First-principles data

At the PBEsol+DMFT level, the (110) surface of FeAs4 (C2/m) (10.5 Å film) shows a max. long-lived d moment (PM state) of 0.483 μ_B, a largest instantaneous d-shell moment m_inst of 1.723 μ_B and a quasiparticle mass enhancement of 1.347.
At the PBEsol+DMFT level, Co2NiCu2 (I4mm) shows a max. long-lived d moment (PM state) of 1.151 μ_B, a largest instantaneous d-shell moment m_inst of 1.674 μ_B and a quasiparticle mass enhancement of 2.890.
According to PBEsol+DMFT, a (111)-oriented slab of TaRh3 (t ≈ 11 Å, outermost Rh atoms replaced with Zn) has a max. long-lived d moment (PM state) of 0.064 μ_B, a largest instantaneous d-shell moment m_inst of 1.244 μ_B and a quasiparticle mass enhancement of 1.047.
According to PBEsol+DMFT, a Ru_Mg center in MgC2 (P4_2/mnm) (12.5% Ru substitution) has a max. long-lived d moment (PM state) of 0.036 μ_B and a largest instantaneous d-shell moment m_inst of 1.315 μ_B.
According to PBEsol+DMFT, the (110) surface of TiVFeCo (F-43m) (4.1 Å thick film) has a max. long-lived d moment (PM state) of 0.365 μ_B, a largest instantaneous d-shell moment m_inst of 1.997 μ_B and a quasiparticle mass enhancement of 1.407.
According to PBEsol+DMFT, MoAl5 (R-3c) has a max. long-lived d moment (PM state) of 0.035 μ_B and a largest instantaneous d-shell moment m_inst of 1.726 μ_B.
At the PBEsol+DMFT level, HfZrMoO6 (P1) shows a max. long-lived d moment (PM state) of 1.737 μ_B and a largest instantaneous d-shell moment m_inst of 2.162 μ_B.
According to PBEsol+DMFT, the (110) surface of Pt4Ni (I4/m) (12.9 Å thick film) has a max. long-lived d moment (PM state) of 0.463 μ_B, a largest instantaneous d-shell moment m_inst of 1.064 μ_B and a quasiparticle mass enhancement of 1.376.